First-principles data

rev-vdW-DF2 predicts that subsurface interstitial P under the Si/Ti-terminated C54-TiSi2(131) surface (axes a < b < c, 1.4 P atoms/nm², most stable site up to 2.15 Å deep) (remark: a host atom moved far off its site; metastable, as a structure with a displaced host atom lies over 1 eV lower) has a wavenumber ν̃ of the lowest of three localised phosphorus vibrations in a static lattice of 171 cm-1, a wavenumber ν̃ of the second highest of three localised phosphorus vibrations in a static lattice of 205 cm-1 and a highest of the three vibrational frequencies of P (host atoms fixed) of 421 cm-1.